DFT (r2SCAN) predicts that LaInGe [C2/m] has a mean La-site bond distance (CN = 12) of 3.443 Å.